Calculated properties

At the r2SCAN+rVV10 level, trigonal Sr₃Ag₂Mg₂P₄ in P3̄m1, #164 (-1% isotropic strain within the (101̄0) plane) shows a theoretical minimum direct energy gap of 0.985 eV. At the r2SCAN meta-GGA level, orthorhombic ordered Sr₀.₅Ca₀.₅Ir₂Ge₂ in Cmmm, #65 ((001) plane strained biaxially by +1.5%, remaining dimensions unchanged) (remark: without LO-TO splitting) shows a highest Γ-point phonon frequency of 246 1/cm. At the SevenNet-0 (machine-learned potential) level, monoclinic ordered Cd₂Sn₀.₅Si₀.₅O₄ in P2/m, #10 shows a ΔE_f of -1.49 eV atom⁻¹. According to BEEF-vdW, tetragonal VMn₂ in I4/mmm, #139 has an average DOS within approximately ±0.2 eV of the Fermi level of 1.234 states/eV per atom, a mean Fermi velocity ⟨v_F⟩ of 2.951 10⁵ m/s, an arithmetic mean of the Voigt and Reuss shear moduli of 116.8 GPa, an E_Hill of 303.0 GPa, an elastic tensor component C11 of 444.0 GPa and an elastic tensor component C12 of 155.2 GPa. At the PET-OMat-S (machine-learned potential) level, trigonal ordered In₀.₇₅Al₀.₂₅As₀.₅P₀.₅ in P3m1, #156 (remark: without LO-TO splitting) shows a highest Γ-point phonon frequency of 344 1/cm. According to SOGGA, rhombohedral ordered In₀.₄Ga₀.₆P₀.₈Sb₀.₂ in R3m, #160 (+1.6% isotropic strain within the (0001) plane) (remark: without LO-TO splitting) has a highest Γ-point phonon frequency of 358 1/cm. At the DFT (PBEsol) level, FrInTe2 in P63/mmc shows a theoretical band gap E_g of 0.43 eV. According to r2SCAN meta-GGA, monoclinic V₂Al₃ in C2/m, #12 ([001] axis strained uniaxially by -2%) (remark: without LO-TO splitting) has a highest Γ-point phonon frequency of 385 1/cm. According to DFT (PBEsol), SrMg4 in I4/m has a ρ × λ parallel to the c axis of 17.74 10⁻¹⁶ Ω m². At the HSE06 hybrid DFT level, monoclinic Sr₂Ti₂SnO₈ in C2/m, #12 shows a theoretical band gap E_g of 4.64 eV. At the r2SCAN+rVV10 level, trigonal Hf₂VS₃Se₃ in P3m1, #156 (remark: without LO-TO splitting) shows a highest Γ-point phonon frequency of 326 1/cm. At the AM05 level, SrMgO2 in P4/nmm shows a theoretical minimum direct energy gap of 3.405 eV.